- copper dialuminide (CuAl₂) (I4/mcm, No. 140), randomly placed Zn atoms on Al sites, 6.2 per 100 lattice sites, or 9% of the Al sites, atoms at rest, averaged over directions: r2SCAN + Kubo-Greenwood on PBEsol geometries (remark: may be somewhat high, as the method gives the perfect crystal a resistivity too) residual electrical resistivity 4.2 μΩ-cm, specific residual resistivity of the defects ρ0/c 0.68 μΩ cm per % of sites
- tungsten (W) (Im-3m, No. 229), randomly placed Rh atoms on W sites, 12.0 per 100 lattice sites, atoms at rest, averaged over directions: r2SCAN + Kubo-Greenwood on PBEsol geometries residual electrical resistivity 56.2 μΩ-cm, specific residual resistivity of the defects ρ0/c 4.7 μΩ cm per % of sites
- Al (Fm-3m), randomly placed Ru atoms on Al sites, 5.8 per 100 lattice sites, atoms at rest, averaged over directions: PBEsol + Kubo-Greenwood residual electrical resistivity 32.7 μΩ-cm, specific residual resistivity of the defects ρ0/c 5.7 μΩ cm per % of sites
- titanium disilicide (TiSi₂) (Fddd, No. 70), randomly placed Re atoms on Ti sites, 11.9 per 100 lattice sites, or 36% of the Ti sites, atoms at rest, averaged over directions: PBEsol + Kubo-Greenwood residual electrical resistivity 247 μΩ-cm, specific residual resistivity of the defects ρ0/c 21 μΩ cm per % of sites
- rhodium (Rh) (Fm-3m, No. 225), randomly placed Ru atoms on Rh sites, 12.0 per 100 lattice sites, atoms at rest, averaged over directions: LDA + Kubo-Greenwood on PBEsol geometries residual electrical resistivity 5.0 μΩ-cm, specific residual resistivity of the defects ρ0/c 0.42 μΩ cm per % of sites
- rhodium aluminide (RhAl) (Pm-3m, No. 221), randomly placed Mg atoms on Al sites, 25.0 per 100 lattice sites, or 50% of the Al sites, atoms at rest, averaged over directions: LDA + Kubo-Greenwood on PBEsol geometries (remark: the extrapolation to zero broadening is over 20% unsure) residual electrical resistivity 7.4 μΩ-cm, specific residual resistivity of the defects ρ0/c 0.30 μΩ cm per % of sites
- CoAl (Pm-3m), randomly placed Al vacancies, 11.8 per 100 lattice sites, or 24% of the Al sites, begun with parallel moments, atoms at rest, averaged over directions, two spin channels in parallel: r2SCAN + Kubo-Greenwood on PBEsol geometries (remark: spin mixing could raise it; some moments ended antiparallel, which may not be the lowest order; not fully relaxed; this functional tends to overestimate metals' moments) residual electrical resistivity 107 μΩ-cm, specific residual resistivity of the defects ρ0/c 9.1 μΩ cm per % of sites
- amorphous Ru36Si24N40, melt-quenched, atoms at rest: PBEsol + Kubo-Greenwood (remark: the same calculation in r2SCAN missed its lab check on glasses; the true value may be far higher, owing to localization; glasses richer in Si come out far too low; some light atoms bonded to each other; its elements have begun to separate, so it may depend on the cell's size; quenched so fast that a real film may be bonded otherwise; not fully relaxed; a learned potential made the glass) residual electrical resistivity 383 μΩ-cm
- nickel monoaluminide (NiAl) (Pm-3m, No. 221), randomly placed Zn atoms on Al sites, 25.0 per 100 lattice sites, or 50% of the Al sites, atoms at rest, averaged over directions: LDA + Kubo-Greenwood on PBEsol geometries residual electrical resistivity 5.3 μΩ-cm, specific residual resistivity of the defects ρ0/c 0.21 μΩ cm per % of sites
- dinickel silicide (Ni₂Si) (Pnma, No. 62), randomly placed Ni atoms on Si sites, 12.0 per 100 lattice sites, or 36% of the Si sites, begun with parallel moments, atoms at rest, averaged over directions, two spin channels in parallel: LDA + Kubo-Greenwood on PBEsol geometries (remark: spin mixing could raise it; a cell changed shape, which a film might not allow) residual electrical resistivity 60.2 μΩ-cm, specific residual resistivity of the defects ρ0/c 5.0 μΩ cm per % of sites
- Al3Y (P63/mmc), antisite disorder, long-range order parameter 0.00, where 1 is ordered and 0 random, atoms at rest, averaged over directions: PBEsol + Kubo-Greenwood (remark: not checked against measurements; the lattice partly rebuilt itself on relaxing; a cell changed shape, which a film might not allow) residual electrical resistivity 123 μΩ-cm
- copper (Cu) (Fm-3m, No. 225), randomly placed Nb atoms on Cu sites, 2.9 per 100 lattice sites, atoms at rest, averaged over directions: r2SCAN + Kubo-Greenwood on PBEsol geometries residual electrical resistivity 39.7 μΩ-cm, specific residual resistivity of the defects ρ0/c 14 μΩ cm per % of sites